Calculated properties

When the band of the antisymmetric Si-Cl stretch of Cl bonded to Si (one mode per cell) at the reacting site after the step SiH2Cl2(g) → SiHCl2* + H* (at neighbouring atoms of two dimers in one row (bare Ge and bare Ge)) on adsorbate-free Si(001)-(2x1) (2.4 nm² cell) is calculated with rev-vdW-DF2 (remark: the product may have lower forms), the band position (harmonic approximation) is 539 cm⁻¹.